formula & system & method & remark & length of the shortest adsorbate-to-surface C-W bond [angstrom] & length of the shortest adsorbate-to-surface Al-W bond [angstrom] & length of the shortest adsorbate-to-surface H-W bond [angstrom] & largest adsorption-induced change in Al-C bond length [angstrom] & largest adsorption-induced change in C-H bond length [angstrom] & largest adsorption-induced change in C-C bond length [angstrom] \\
\hline
AlEt3 adsorbed on bare W(110) & not dissociated, surface concentration 0.88E14 cm-2 & r2SCAN+rVV10 & at best metastable, as a reacted form is lower in r2SCAN+rVV10 & 2.44 & 2.63 & 2.15 & 0.194 & 0.033 & -0.013 \\